Within MACE-MPA-0 (machine-learned potential), the (010) surface plane of PdNiSi2 (Pmc2_1) (5.9-Å-thick slab) is found to have an E_surf of 1.70 J/m^2.

The (001) surface of Co3Se4 (C2/m) (10.7 Å film) was studied in PBE, where its E_surf equals 1.02 J/m^2.

Within LDA, the (11-20) surface of TaNbN2 (P-6m2) (7.4 Å film) (remark: doubtful: it includes the strain energy of another functional's geometry) is found to have an E_surf of 3.30 J/m^2.

The (001) surface of TaNb2C3 (I4/mmm) (20.2 Å film) was studied in MACE-MPA-0 (machine-learned potential), where its E_surf equals 1.70 J/m^2.

The (0001) surface plane of Li2MgPb (P6_3/mmc) (8.6-Å-thick slab) was studied in PET-OMat-S (machine-learned potential), where its E_surf equals 0.27 J/m^2.

Within PET-OMat-S (machine-learned potential), the (11-20) surface plane of B4 magnesium selenide (8.4-Å-thick slab) is found to have an E_surf of 0.40 J/m^2.

Within rev-vdW-DF2, the (100) surface plane of ferroelectric orthorhombic hafnia (7.9-Å-thick slab) (remark: doubtful: it includes the strain energy of another functional's geometry) is found to have an E_surf of 1.62 J/m^2.

Within r2SCAN, the (110) surface of L10 NiFe (P4/mmm) (10.5 Å film) (remark: doubtful: it includes the strain energy of another functional's geometry) is found to have an E_surf of 2.58 J/m^2.